[r²SCAN] InGaZnO₄ in a low-density amorphous state at 5.24 g/cm³, H atom (neighbours Ga at 1.59 Å (which has 3 O), Zn at 1.98 Å (3 O); nearest O at 2.82 and 2.84 Å) at an O vacancy holding one H (charge +1; as H on metal; the missing O was bonded to 2 Ga and 1 Zn; nearest metals Ga at 1.8 Å, Zn at 2.0 Å, Ga at 2.7 Å, Zn at 3.1 Å and Zn at 3.6 Å) (remark: such values missed their lab check, which had only other elements; a learned potential made the glass): NQCC C_Q for ²H = 0.071 MHz, EFG asymmetry parameter η = 0.18
[LAK on r²SCAN geometries] amorphous ternary oxide containing indium and gallium in a mole ratio of 2 to 1, H atom (neighbours In at 1.79 Å (which has 4 O), In at 2.02 Å (5 O); nearest O at 2.83 and 2.90 Å) at an O vacancy holding one H (charge -1; as H on metal; the missing O was bonded to 2 In and 1 Ga; nearest metals In at 1.8 Å, In at 2.2 Å, Ga at 2.9 Å, Ga at 3.2 Å and Ga at 3.2 Å) (remark: such values missed their lab check, which had only other elements; a learned potential made the glass; it may ionize in a larger cell; metals trap two of the electrons, and in HSE06 such forms are almost never as stable as charge +1): NQCC C_Q for ²H = 0.059 MHz, EFG asymmetry parameter η = 0.32
[r²SCAN] amorphous In-Ga-Zn oxide (In:Ga:Zn = 5:1:6), H atom (of a hydroxyl; nearest O at 0.972 and 2.39 Å; its O has Zn at 2.12 Å (which has 4 O), Zn at 2.18 Å (4 O), In at 2.22 Å (5 O)) at interstitial H (charge +1; as a hydroxyl; nearest metals Zn at 2.5 Å, Zn at 2.6 Å, In at 2.7 Å, In at 3.0 Å and Zn at 3.3 Å) (remark: such values missed their lab check, which had only other elements; a learned potential made the glass): NQCC C_Q for ²H = 0.286 MHz, EFG asymmetry parameter η = 0.01
[HSE06 on r²SCAN geometries] amorphous mixed oxide of indium, gallium and zinc in the atomic proportions 1:1:2, H atom (of a hydroxyl; nearest O at 0.970 and 2.63 Å; its O has Zn at 2.01 Å (which has 4 O), Zn at 2.08 Å (5 O), In at 2.36 Å (6 O)) at interstitial H (charge +1; as a hydroxyl; nearest metals Zn at 2.4 Å, Zn at 2.6 Å, Zn at 2.9 Å, In at 2.9 Å and In at 3.4 Å) (remark: such values missed their lab check, which had only other elements; a learned potential made the glass): NQCC C_Q for ²H = 0.294 MHz, EFG asymmetry parameter η = 0.02
[r²SCAN] amorphous mixed oxide of indium, gallium and zinc in the atomic proportions 2:1:1, H atom (neighbours Ga at 1.90 Å (which has 4 O), In at 2.01 Å (6 O); nearest O at 2.42 and 2.50 Å) at interstitial H (charge -1; as H on metal; nearest metals Ga at 1.9 Å, In at 2.0 Å, Zn at 2.5 Å, In at 3.0 Å and In at 3.1 Å) (remark: such values missed their lab check, which had only other elements; a learned potential made the glass; usually not the lowest form at this charge): NQCC C_Q for ²H = 0.031 MHz, EFG asymmetry parameter η = 0.69
[r²SCAN] amorphous In-Ga-Zn oxide (In:Ga:Zn = 4:2:3), H atom (of a hydroxyl; nearest O at 0.970 and 2.30 Å; its O has Zn at 2.02 Å (which has 4 O), In at 2.29 Å (6 O), Zn at 2.32 Å (5 O)) at interstitial H (charge +1; as a hydroxyl; nearest metals Zn at 2.3 Å, Zn at 2.6 Å, Zn at 2.7 Å, In at 2.8 Å and In at 2.8 Å) (remark: such values missed their lab check, which had only other elements; a learned potential made the glass): NQCC C_Q for ²H = 0.291 MHz, EFG asymmetry parameter η = 0.08
[r²SCAN] amorphous mixed oxide of indium, gallium and zinc in the atomic proportions 2:1:3, H atom (neighbours Zn at 1.61 Å (which has 3 O), Zn at 1.80 Å (4 O); nearest O at 2.76 and 2.91 Å) at an O vacancy holding one H (charge -1; as H on metal; the missing O was bonded to 1 In and 2 Zn; nearest metals Zn at 1.9 Å, Zn at 2.2 Å, In at 2.4 Å, In at 2.8 Å and Zn at 3.1 Å) (remark: such values missed their lab check, which had only other elements; a learned potential made the glass; it may ionize in a larger cell; metals trap two of the electrons, and in HSE06 such forms are almost never as stable as charge +1): NQCC C_Q for ²H = 0.059 MHz, EFG asymmetry parameter η = 0.45
[HSE06 on r²SCAN geometries] amorphous ternary oxide containing indium and gallium in a mole ratio of 3 to 1, H atom (neighbours Ga at 1.69 Å (which has 3 O), In at 1.99 Å (5 O); nearest O at 2.73 and 2.76 Å) at an O vacancy holding one H (charge +1; as H on metal; the missing O was bonded to 2 In and 2 Ga; nearest metals Ga at 2.0 Å, In at 2.1 Å, Ga at 2.3 Å, In at 2.7 Å and Ga at 3.3 Å) (remark: such values missed their lab check, which had only other elements; a learned potential made the glass): NQCC C_Q for ²H = 0.069 MHz, EFG asymmetry parameter η = 0.23